Computed values

formula & symmetry & observed & method & enthalpy of formation [eV atom⁻¹] \\
\hline
Sc5C2O3 & C2/m & - & DFT-r2SCAN & -2.4 \\
Ag2MoO5 (silver molybdenum oxide) & P-1 & - & r²SCANh & -1.0 \\
Pd6CuSn2 intermetallic & P4_2/mnm & - & DFT-r2SCAN & -0.4 \\
Cs3ThRu4Si2P2 & P4/nmm & - & r²SCAN+rVV10 & -0.7 \\
NdAg7Mn7InF48 & P1 & - & r²SCAN+U & -2.3 \\
Li7Co(O2)8 & C2/m & - & r²SCANh & -1.0 \\
ZrFeSi & Pnma & - & DFT-PBEsol & -0.8 \\
Mg9Ni6Ga4O21 (magnesium nickel gallium oxide) & P1 & - & DFT-HSE06 & -2.2 \\
Co4Be5Ge (cobalt beryllium germanide) & R-3m & - & DFT-r2SCAN & -0.2 \\
cubic Ag3PO4 & - & formation enthalpy -1005 kJ/mol (298 K) & DFT-r2SCAN & -1.2 \\
Lu2YScC3 (lutetium yttrium scandium carbide) & P222_1 & - & r²SCAN+rVV10 & -0.5 \\
NbCoSi (niobium cobalt silicide) & Pnma & - & DFT-PBEsol & -0.8 \\
BaCa5YBi2AlO6 & Cmcm & - & DFT-r2SCAN & -2.7 \\
NiZnP (nickel zinc phosphide) & F-43m & - & DFT-r2SCAN & -0.3 \\
Mg12FeO13 (magnesium iron oxide) & R-3 & - & r²SCAN+U & -2.9 \\
K3SbO & P-1 & - & r²SCAN+rVV10 & -1.1 \\
W2OsN & P-6m2 & - & DFT-PBEsol & -0.3 \\
Sr16Bi8Sc6InRhO48 & P-1 & - & r²SCANh & -2.5 \\
BaZr2IrTe6 (barium zirconium iridium telluride) & C2/m & - & DFT-r2SCAN & -1.0 \\
Fe5AlSi4 (iron aluminum silicide) & P4/mmm & - & DFT-r2SCAN & -0.3 \\
AgReN2 (silver rhenium nitride) & P-6m2 & - & DFT-r2SCAN & -0.1 \\
Ca2(CN2)F2 & P-3m1 & - & r²SCAN+rVV10 & -2.4 \\
Gd2O(CO3)2 & P321 & - & DFT-HSE06 & -2.4 \\
CaPaBi2 intermetallic & R-3m & - & DFT-r2SCAN & -0.7 \\